First-principles data

Task: estimate the r²SCAN+rVV10 result for a neutral In vacancy (4-fold site) in BaIrPdIn₂ in P4/nmm (30-atom supercell, referenced to the pure elements).
Answer: E_f 2.70 eV

Task: estimate the DFT-PBEsol result for a (112̄0)-oriented Li₂NbVSe₄ surface in P6̄m2 (3.4-Å-thick slab).
Answer: work function φ 4.80 eV